Sn2SSe3 (space group Pm) was studied in PBEsol+D3 (remark: doubtful: it includes the strain energy of another functional's geometry), where its formation energy equals -0.40 eV/atom.
Within LDA, BCGaPbY6 (space group P4mm) is found to have a formation energy of -0.48 eV/atom.
Experimentally, GaP (F-43m) has a formation enthalpy of -101 kJ/mol. zinc-blende GaP (space group F-43m) was studied in r2SCAN (remark: doubtful: it includes the strain energy of another functional's geometry), where its formation energy equals -0.52 eV/atom.
O4SiSn (space group I41md) was studied in r2SCAN, where its formation energy equals -2.24 eV/atom.
Within MACE-MPA-0 (machine-learned potential), GaN4ScY2 (space group R-3m) is found to have a formation energy of -1.30 eV/atom.
Within LDA, As3Ga5P2 (space group Imm2) (remark: doubtful: it includes the strain energy of another functional's geometry) is found to have a formation energy of -0.34 eV/atom.
In4KNa3Te8 (space group P422) was studied in PET-OMAD-S (machine-learned potential), where its formation energy equals -0.58 eV/atom.
GeO16Si3Sn4 (space group Imm2) was studied in PBE, where its formation energy equals -1.86 eV/atom.
Pb2Rh (space group I4/mcm) was studied in PET-OMat-S (machine-learned potential), where its formation energy equals -0.06 eV/atom.
Within r2SCAN, a freestanding sheet of MoSe2TaTe2 is found to have a formation energy of -0.55 eV/atom.
A sheet of FeCl2 (space group R-3m) (1 layer) was studied in PBE (remark: doubtful: it includes the strain energy of another functional's geometry), where its formation energy equals -0.76 eV/atom.
Within LDA, a freestanding sheet of CrPt3Se8 (space group P2/m) (thickness 1 layer) (remark: doubtful: it includes the strain energy of another functional's geometry) is found to have a formation energy of -0.26 eV/atom.